Calculated properties

NiIr2Pt in I-4m2 | DFT (r2SCAN) | field gradient Vzz (Pt): 4.34 ×10²¹ V/m² | field gradient's asymmetry (Pt): 0.00